Calculations on Rb2KBiF6 in Fm-3m with r²SCAN yield a density of 4.15 g/cm³.
Calculations on Pt3Si4 in C2/m with r²SCAN yield a density of 10.4 g/cm³.